First-principles data

crystal  symmetry  case  theory  average C 1s screening shift [eV]
MgB₂C₆  P2₁/c  element: C  r2SCAN  -0.22